PBEsol (partly with r²SCAN force constants) + T-matrix and Boltzmann transport run on AlSb (space group F4̄3m), hydrogen at an interstitial site (Hᵢ), q = +1, n_def = 1 × 10²⁰ cm⁻³, no scattering by free carriers (remark: the same calculation in r2SCAN missed its lab check on dopants that give free carriers; the defect's scattering is probably a little low; rough, as an atom is too loosely held to be harmonic) finished: κ_L (300 K, boundary MFP 20 nm) = 4.04 W m-1 K-1, κ_L (300 K, boundary MFP 100 nm) = 8.40 W m-1 K-1, κ_L (300 K, boundary MFP 1000 nm) = 15.3 W m-1 K-1
rev-vdW-DF2 run on bare (0001) surface of θ-TaN ending in an Ta layer, ordered monolayer of the thiol C4H10S (R-SH → RS* + ½ H2, R = butyl), 4.48 molecules/nm², 1 per cell (remark: this kind of calculation missed its lab check; such tilts were far too large) finished: cant angle of the chains from the surface normal = 41 °
r²SCAN+rVV10 run on bare MgO(100), O atom (bonded to C, and to Mg of the surface; one of 2 alike) of intact adsorbed CoCp(CO)2, coverage 0.71 per nm² finished: bonded O–C distance = 1.16 angstrom, r(O_ads–Mg_surf) = 2.46 angstrom, z coordinate relative to the highest non-hydrogen atom of the slab without adsorbate = 2.5 angstrom
HSE06 on r²SCAN geometries run on amorphous oxide of In and Ga in the atomic ratio 1:5, O atom (bonded to 1 In and 2 Ga at 1.84 to 2.04 Å), quenched, defect-free, sample ID 3 (remark: such values missed their lab check; a learned potential made the glass) finished: C_Q(¹⁷O) = 5.43 MHz
r2SCAN meta-GGA run on Mg-Si co-doped wurtzite Al₀.₇₅Sc₀.₂₅N with 2.08% Mg and 2.08% Si on the cation sites, zero external stress, single Al₃₄Sc₁₂SiMgN₄₈ SQS cell, concerted ferroelectric switching via layered hexagonal geometry (remark: not checked against measurements) finished: ferroelectric switching energy barrier = 131.0 meV per formula unit, relative energy of the reversed state (initial state = 0, dopants not redistributed) = 8.0 meV per formula unit, P_s along c (ΔP/2) = 117.9 μC/cm²
rev-vdW-DF2 run on reaction Ru(tmm)(CO)3* → Ru(tmm)(CO)2* + CO* on Ru(10-15) precovered with 2.4 tmm per nm², 1.69 nm² cell, tmm: trimethylenemethane (remark: this method missed its lab check on clean surfaces' barriers) finished: transition-state energy referenced to the vapour-phase reactant = -3.23 eV
r2SCAN meta-GGA run on In₂O₃ in the amorphous phase, In atom (bonded to 6 O at 2.10 to 2.24 Å), quenched, defect-free, sample ID 7 (remark: such values missed their lab check, which had only other elements; a learned potential made the glass) finished: ¹¹⁵In quadrupolar coupling constant C_Q = -133 MHz, electric field gradient asymmetry parameter = 0.79
r²SCAN+rVV10//rev-vdW-DF2 run on surface reaction SiH₄_ad → SiH₃_ad + H_ad on Si-terminated TaSi₂(101̄2) in the presence of 7.9 coadsorbed Br per nm², surface cell area 1.53 nm² (remark: the same calculation in rev-vdW-DF2 missed its lab check on clean surfaces' barriers; the layer has a lower arrangement that the search missed; the surface itself rearranges; the layer rearranges into a higher form than its reference, and a lower one may exist; may include a further rebuilding of the surface; getting through the layer probably has a higher barrier) finished: transition-state energy referenced to the vapour-phase reactant = 1.02 eV
LAK on r²SCAN geometries run on amorphous oxide of In and Ga in the atomic ratio 1:2, O atom (bonded to 1 In and 2 Ga; 2.87 Å from the defect) at interstitial H (charge -1; as H on metal; nearest metals Ga at 1.5 Å, In at 2.7 Å, Ga at 2.8 Å, Ga at 3.5 Å and Ga at 3.6 Å) (remark: such values missed their lab check; a learned potential made the glass; usually not the lowest form at this charge; includes a lasting rearrangement of the glass) finished: C_Q(¹⁷O) = 4.26 MHz
RPBE//r²SCAN+rVV10 run on F-covered HfN(100) at a coverage of 4.9 F atoms/nm², starting from the clean surface, 0.81 nm² surface cell (remark: r2SCAN+rVV10's magnetism here may be an artefact) finished: electronic work function = 4.90 eV, work function change upon surface modification = 2.68 eV
PBEsol on rescaled r²SCAN geometries run on OsAl (space group Pm3̄m), isolated 4.03 nm thick (110) slab, at 300 K, for charge transport in the [11̄0] direction in a slab of 19 atomic planes (remark: not checked against measurements) finished: G_ball/W (ΔE_F = -0.2 eV) = 51.6 G₀/nm, G_ball/W (ΔE_F = -0.1 eV) = 49.4 G₀/nm, G_ball/W (ΔE_F = +0.1 eV) = 46.4 G₀/nm, G_ball/W (ΔE_F = +0.2 eV) = 44.8 G₀/nm
r²SCAN on r²SCAN+rVV10 geometries run on (0001) face of AlN with three quarters of its outermost aluminum atoms bound to OH and the remainder to H₂O, reacted HF (split into F (with no bond to the surface) and H (on O)), surface coverage 1.00 nm⁻² (remark: the slab has an unscreened polarization field; the surface is metastable, as it has a lower form; other products may be lower) finished: adsorption-induced vacuum level shift ΔE_vac (relative to the surface without adsorbate) = 0.51 eV
LAK on r²SCAN geometries run on amorphous oxide of Ga and Zn in the atomic ratio 2:1, Ga atom (bonded to 4 O; 3.43 Å from the defect) at interstitial H (charge -1; as H on metal; nearest metals Ga at 1.6 Å, Ga at 2.7 Å, Zn at 2.8 Å, Zn at 3.0 Å and Ga at 3.0 Å) (remark: such values missed their lab check; a learned potential made the glass; usually not the lowest form at this charge; includes a lasting rearrangement of the glass) finished: ⁷¹Ga quadrupole coupling C_Q (eQV_zz/h) = -14.9 MHz
rev-vdW-DF2//r²SCAN+rVV10 run on Ge(111) bearing one Cl per top Ge atom, following adsorption of 4.8 Cl per nm², removal of one surface atom as GeCl2(g), 1.25 nm² surface cell (remark: not checked against measurements; a rebuilt layer, which a real surface needn't reach; an upper bound) finished: ΔE_removal at the most favorable site found, with any ligands drawn from the surface = 1.22 eV
HSE06 hybrid DFT run on tetragonal SrTiO₃ (space group I4/mcm), osmium incorporated on the titanium sublattice (Os_Ti), total magnetic moment 0 μB for q = +4 and 1 μB for q = +3 (remark: depends on the cell's size; may include a distortion of the host itself; such values missed their lab check) finished: reorganisation energy λ for q = +4, starting at the q = +3 equilibrium geometry = 0.76 eV, S (q = +4, from the q = +3 geometry) = 15, effective phonon energy ħΩ in charge state +4, along the +4/+3 configuration coordinate = 39 meV, effective phonon energy ħΩ in charge state +3, along the +4/+3 configuration coordinate = 39 meV
r2SCAN meta-GGA run on amorphous Ga-Zn oxide (Ga:Zn = 1:2), O atom (bonded to 4 Zn at 1.91 to 2.05 Å), defect-free, quenched sample 3 (remark: such values missed their lab check; a learned potential made the glass) finished: C_Q(¹⁷O) = -1.69 MHz, electric field gradient asymmetry parameter = 0.69
PBE0-D3(BJ)//ωB97X-D3(BJ) run on reactant complex of the gas-phase reaction Ti(N(CH3)2)4 + SiH3NHSiH3 → Ti(N(SiH3)2)(N(CH3)2)3 + HN(CH3)2, singlet; second reactant: a molecular model of an imide bridge; surface modeled: silicon nitride (remark: not checked against measurements) finished: ΔH(298 K) relative to separated reactants = -33.0 kJ mol⁻¹
r2SCAN meta-GGA run on TiN (space group Fm-3m), cleavage through a sheet of Cl on N sites in the (100) plane, 2.79 Cl per nm² or 1 per 4 primitive cells of the plane, neutral cell, cut between atomic planes 2.12 Å apart, with Ti and N outermost on both sides finished: unrelaxed E_sep (opening δ = 2.2 Å) = 2.685 J/m2, unrelaxed cleavage energy at full separation = 2.983 J/m2
HSE06 hybrid DFT run on fluorite CaF₂, vacancy–yttrium defect pair (Va_Ca–Y_Ca), charge-state-specific ground-state geometry (remark: not checked against measurements) finished: minimum eigenvalue of the elastic dipole tensor P(q = -1), electron chemical potential at the VBM (positive for a defect that expands the host) = 5.4 eV, intermediate principal value of the force dipole tensor (elastic dipole, positive for dilation of the crystal) in the -1 charge state, E_F at the valence band top = 5.6 eV, highest principal component of the elastic dipole tensor, P_max (charge state -1, Fermi level at the valence band maximum, positive for expansion of the host) = 6.2 eV
optB88-vdW on rev-vdW-DF2 geometries run on bare rutile SnO2(110), ordered monolayer of the thiol C6H6S (R-SH → RS* + H*, R = phenyl, H* on a surface anion), 4.66 molecules per nm², 2 per cell (remark: this kind of calculation missed its lab check; sensitive to the slab's thickness; such changes were mostly too negative; may be far off, as the layer closes the slab's gap) finished: work function change upon coating (vacuum level shift, no band bending) = -2.30 eV
rev-vdW-DF2 run on C₂H₅* → CH₃CH* + H* on Rh(100) (remark: this method missed its lab check) finished: activation energy (E_a) relative to the adsorbed reactant state = 0.26 eV
G0W0@ωB97X-D3(BJ)//ωB97X-D3(BJ) run on gaseous Zr(vinyl)4, name: tetravinylzirconium (remark: not checked against measurements) finished: electron binding energy of occupied level 1, numbered downward from the highest with degenerate levels taken together = 9.2 eV, electron binding energy of occupied level 2, numbered downward from the highest with degenerate levels taken together = 9.5 eV, electron binding energy of occupied level 3, numbered downward from the highest with degenerate levels taken together = 9.9 eV, electron binding energy of occupied level 4, numbered downward from the highest with degenerate levels taken together = 10.4 eV, electron binding energy of occupied level 5, numbered downward from the highest with degenerate levels taken together = 10.7 eV, electron binding energy of occupied level 6, numbered downward from the highest with degenerate levels taken together = 13.6 eV
HSE06 hybrid DFT run on rutile GeO₂ (space group P4₂/mnm), vacancy–arsenic defect pair (Va_O–As_Ge), charge 0, spin 1/2, about Cs symmetry, nucleus: O with 2 Ge at 1.82 to 1.86 Å and 1 As at 1.99 Å, 4.59 Å from the atom with the most spin (remark: this charge is never the stable one) finished: isotropic part of the ¹⁷O hyperfine tensor = -36.6 MHz, anisotropic ¹⁷O hyperfine coupling constant b (A∥ = a + 2b) = -6.72 MHz, quadrupolar coupling constant χ of oxygen-17 = 7.24 MHz, asymmetry parameter η = 0.42, net unpaired spin inside the atomic Voronoi polyhedron = 0.040 electrons, s-projected spin magnetization within the atom's PAW sphere = 0.004 electrons
HISS + one-dimensional multiphonon theory with HSE06 coupling run on wurtzite GaN, nitrogen–germanium defect pair (Nᵢ–Ge_Ga), total magnetic moment 2 μB for q = +2 and 1 μB for q = +1 (remark: the pair isn't bound at some charges; such values missed their lab check badly, and real capture can be far faster) finished: hole capture cross section by direct multiphonon emission at 300 K for the defect in charge state +1 = 5.2e-20 cm²